DFT-HSE06 run on VMo [Pm-3m] (remark: doubtful: it includes the strain energy of another functional's geometry) finished: enthalpy of mixing ΔH_mix with respect to pure Im-3m molybdenum and Im-3m vanadium = -148.1 meV atom⁻¹